Calculated properties

Task: estimate the PBEsol+DMFT at 600 K with a fixed double counting result for Co4Pt (I4/m, tetragonal) (double counting: fixed, bands: pbesol, kelvin: 600).
Answer: DMFT magnetic-ion character of the band-edge states (lesser of the two edge values, 0 if there is no gap or a broad band defines it) 0.00 %

Q: What does r²SCAN give for Nb11Tc7O52 (P3, trigonal)?
A: The mass per unit volume is 4.06 g cm⁻³, the energy relative to competing phases is 38 meV/atom and the E_coh per atom is 5.91 eV per atom.

Q: What does HSEsol give for Li2CdGe (F-43m) (remark: without spin-orbit coupling)?
A: The calculated band gap is 0.12 eV.

Q: What does r²SCAN give for Ti5Mo2 (R-3m, rhombohedral)?
A: The elastic shear modulus is 32 GPa and the E is 88 GPa.